{"formula": "Hf(NMe2)4 adsorbed on GaN(0001), with three Cl for every four top Ga atoms", "case": "non-dissociative adsorption, θ = 0.95 nm⁻²", "xc": "RPBE-D3//r²SCAN+rVV10", "remark": "not checked against measurements; the gap nearly closes, so it's sensitive to the cell and method; the slab has an unscreened polarization field", "ΔE_ads (negative means binding) [eV]": -0.80}
{"formula": "HCOOH adsorbed on Si0.5Ge0.5(100) with OH on the Si and H on the Ge of each dimer, on alternate sides of the row", "case": "non-dissociative adsorption, θ = 0.82 nm⁻²", "xc": "RPBE-D3//r²SCAN+rVV10", "remark": "not checked against measurements; one random arrangement of the alloy", "ΔE_ads (negative means binding) [eV]": -0.68}
{"formula": "CoH(PF3)4 adsorbed on Si-terminated CoSi2(111) precovered with 8.1 H per nm²", "case": "1.49 nm² cell", "xc": "optB88-vdW//rev-vdW-DF2", "remark": "the same calculation in rev-vdW-DF2 missed its lab check on clean surfaces; the layer has a lower arrangement that the search missed", "binding energy to the surface (negative if bound) [eV]": -1.03, "ΔΔE_ads vs. clean surface (positive = weaker binding) [eV]": -0.29}
{"formula": "AlCl3/Al3Sc(111) adsorption system (Al/Sc-terminated, 16.4 Al/nm² preadsorbed)", "case": "in-plane cell area 1.16 nm²", "xc": "RPBE//rev-vdW-DF2", "remark": "the same calculation in rev-vdW-DF2 missed its lab check on clean surfaces; the surface itself rearranges; an adsorbed state may be short-lived", "binding energy to the surface (negative if bound) [eV]": -1.00, "ΔΔE_ads vs. clean surface (positive = weaker binding) [eV]": -0.10}
{"formula": "atomic N on the unpassivated (001) facet of m-WO3", "case": "θ = 0.92 nm⁻²", "xc": "r²SCAN+rVV10", "remark": "not checked against measurements; at best metastable, as a reacted form is lower in r2SCAN+rVV10", "ΔE_ads (negative means binding) [eV]": -1.79, "adsorption energy relative to ½ N2 [eV]": 3.00}
{"formula": "amorphous HfO2 with 6.7 F per nm², with adsorbed SF6", "case": "non-dissociative adsorption, θ = 0.84 nm⁻²", "xc": "r²SCAN+rVV10", "remark": "not checked against measurements; one small patch, and a learned potential made the glass; the surface is metastable, as it has a lower form", "ΔE_ads (negative means binding) [eV]": -0.54}
{"formula": "Ta(NtBu)(NEt2)3 adsorbed on hydroxylated bixbyite In2O3(111), with 3.4 bridging OH per nm²", "case": "coverage 0.56 per nm², intact", "xc": "RPBE-D3//r²SCAN+rVV10", "remark": "not checked against measurements", "ΔE_ads (negative means binding) [eV]": -1.35}
{"formula": "Si2H6 on Co/Si-terminated CoSi(100) with 13.7 preadsorbed Si atoms per nm²", "case": "in-plane cell area 1.17 nm²", "xc": "optB88-vdW//rev-vdW-DF2", "remark": "the same calculation in rev-vdW-DF2 missed its lab check on clean surfaces", "binding energy to the surface (negative if bound) [eV]": -0.48}
{"formula": "aluminum acetylacetonate species Al(acac)(CH3)2 on Rh(100)", "case": "acac: acetylacetonate", "xc": "r²SCAN+rVV10//rev-vdW-DF2", "remark": "the same calculation in rev-vdW-DF2 missed its lab check", "binding energy to the surface (negative if bound) [eV]": -2.98, "formation energy ΔE_f with respect to solid aluminum and gaseous CH4, H2O and H2 [eV]": 2.39}
{"formula": "adsorbed N2O on Ru(0001) with preadsorbed CH3 at 5.9 per nm²", "case": "in-plane cell area 1.02 nm²", "xc": "RPBE//rev-vdW-DF2", "remark": "the same calculation in rev-vdW-DF2 missed its lab check on clean surfaces", "binding energy to the surface (negative if bound) [eV]": -0.21}
{"formula": "InMe3 adsorbed on Co(0001), with a full layer of H in fcc hollows", "case": "non-dissociative adsorption, θ = 1.19 nm⁻²", "xc": "r²SCAN+rVV10", "remark": "not checked against measurements", "ΔE_ads (negative means binding) [eV]": -0.68}
{"formula": "RhCl3 adsorbed on the Cl-precovered (5.9 nm⁻²), Al/Rh-terminated RhAl(110) surface", "case": "in-plane cell area 1.01 nm²", "xc": "RPBE//rev-vdW-DF2", "remark": "the same calculation in rev-vdW-DF2 missed its lab check on clean surfaces; an adsorbed state may be short-lived", "binding energy to the surface (negative if bound) [eV]": -1.18}